First-principles data

ordered In0.5Ga0.5S0.25Se0.75 (No. 6) by DFT (r2SCAN) (remark: doubtful: it includes the strain energy of another functional's geometry) → ΔHf -0.69 eV atom⁻¹
TaZn2Al5 (No. 12) by DFT (PBEsol) → average DOS within approximately ±0.4 eV of the Fermi level 0.371 states/eV per atom
Ba5BiSbO2 (Cm) by LAK (remark: doubtful: it includes the strain energy of another functional's geometry) → ΔHf -1.81 eV atom⁻¹
diamond-cubic germanium by DFT (LDA) → average DOS within approximately ±0.4 eV of the Fermi level 0.051 states/eV per atom
(10-10)-oriented CaScBi2 surface (No. 166), film thickness 12.2 Å by WC → workfunction 2.87 eV
ordered Mg0.5Cd0.5S0.5Se0.5 (No. 26) by DFT (PBEsol) → incompressibility 55 GPa
CdPbHg2Zn2S6 (P1) by DFT (r2SCAN) → ΔHf -0.51 eV atom⁻¹
Co2PtNiAl4 (R-3m), neutral Al-on-Pt antisite, 32-atom cell by DFT (PBEsol) → average DOS within approximately ±0.4 eV of the Fermi level 0.575 states/eV per atom, electron spin polarization in an energy window around EF -3.86 %, max. atomic spin moment ms 0.220 Bohr magnetons
CaCuF6 (R-3), neutral Ca vacancy, 32-atom cell, from the pure elements by DFT (LDA) (remark: doubtful: it includes the strain energy of another functional's geometry) → defect formation enthalpy ΔHf 13.61 eV
TaMo3Se7Te (No. 8), neutral vacancy on the selenium sublattice (V_Se) (site 3 of 7), simulation box of 24 atoms by r2SCAN+rVV10 → mean outward relaxation of the nearest neighbours around the defect -0.141 Å, largest displacement of a host atom 0.178 Å
(0001)-oriented Pt6Ga8Ge surface (No. 148), film thickness 10.5 Å by hybrid DFT (HSE06) (remark: doubtful) → average DOS within approximately ±0.2 eV of the Fermi level 0.183 states/eV per atom
Ca4MgCo3S8 (No. 42) by hybrid DFT (HSE06) → max. atomic spin moment ms 2.560 Bohr magnetons
Al3As2Sb (P63mc), (10-10) surface, 3.6 Å film by hybrid DFT (HSE06) → calculated electronic band gap 2.49 eV
Zr6TiBi2 (No. 189), zirconium-site hafnium (Hf_Zr) (14-fold site), x_Hf = 8.33% by AM05 → average DOS within approximately ±0.4 eV of the Fermi level 0.817 states/eV per atom
LaPtPdIn (P-6m2) by DFT (r2SCAN) → ΔHf -0.96 eV atom⁻¹
L12 TaCo3 (Pm-3m) by vdW-DF-C09 → average DOS within approximately ±0.4 eV of the Fermi level 1.116 states/eV per atom